formula  system  functional  remark  initial-state O 1s binding-energy shift (relative to its element's mean in the defect-free film) [eV]  initial-state O 1s binding-energy shift (relative to the same atom without the defect) [eV]
amorphous form of InGaZnO4  O atom (bonded to 3 In and 1 Ga; 3.40 Å from the defect) at an O vacancy holding one H (charge -1; as H on metal; the missing O was bonded to 3 In and 1 Ga; nearest metals In at 1.6 Å, In at 1.8 Å, In at 2.2 Å, Zn at 3.5 Å and Ga at 3.6 Å)  r²SCAN  not checked against measurements; a learned potential made the glass; metals trap two of the electrons, and in HSE06 such forms are almost never as stable as charge +1; without the cell's charged background, about 0.2 eV higher per unit of positive charge; with the core hole its sign may differ  0.30  0.05